Calculations on orthorhombic Cd2CuTi6 (Fmmm) (+2.25% axial strain in the [010] direction) with r²SCAN (remark: without LO-TO splitting) yield a highest-frequency Γ mode without LO–TO splitting of 285 1/cm.